According to DFT-PBEsol, the (001) surface plane of NbNiAs in Pnma, No. 62 (t_film = 7.2 Å) has a D(E) averaged from about 0.2 eV below to about 0.2 eV above EF of 0.647 states/eV per atom.

At the RPA@r2SCAN level, Cu3SnO4 in I4mm (remark: doubtful: the cell and its end members may not have kept one structure) shows an energy of mixing ΔE_mix (reference states: SnO and CuO, both in space group P4/nmm) of 17.42 meV per atom.

At the DFT-r2SCAN level, PtAuB2 in F222, No. 22 (remark: doubtful) shows a k at 589 nm of 1.999.

At the r2SCAN+D3(BJ)-ATM level, ZrAuAl in F-43m, No. 216 shows an atomic volume of 21 Å3/atom.

At the DFT-PBEsol level, the (010) surface of LuBiO4 in C2/c (5.5 Å film) shows an ionization potential of 6.9 eV.

According to SevenNet-0 (machine-learned potential), a neutral oxygen interstitial in BaH2O7Br2 in C2/c, No. 15 (24-atom simulation cell, with respect to the elemental phases) (remark: doubtful) has an E_form of 1.1 eV.

At the PET-OMat-S+D3(BJ) (machine-learned potential) level, a neutral Li interstitial in wurtzite AlAs in P63mc (48-atom cell, As-rich) shows an E_form of -0.4 eV.

According to DFT-r2SCAN, a freestanding sheet of WMoVSe6 in Cm, No. 8 (layer count 2) has a largest single-site spin moment (m_max) of 0.942 Bohr magnetons.

According to DFT (LDA), Al3Sb2As in Cmcm has a theoretical band-gap energy of 0.0 eV.

At the DFT-r2SCAN level, a tantalum-for-platinum substitution (11-fold site) in Pt2Si in P31m, No. 157 (1 out of 18) shows an energy of substitution of 0.4 eV.

According to HSE06+D3, a freestanding sheet of GaS2 in P-1, No. 2 (1-layer-thick film) has an ionization potential of 5.7 eV.

According to DFT (LDA), a selenium-for-sulfur substitution (4-fold site) in Pd3S8 in R-3, No. 148 (1 out of 24) (remark: doubtful: it includes the strain energy of another functional's geometry) has an energy of substitution of 0.7 eV.